{"formula": "Na2O7U2", "sg": "No. 12", "xc": "r²SCAN shifted to the HSE06 gap", "refractive index for 589 nm light polarised parallel to the b-axis": 1.99, "n (λ = 589 nm, E at 53° to a)": 2.02, "index of refraction at 589 nm for light polarized 31° from the c-axis": 2.03}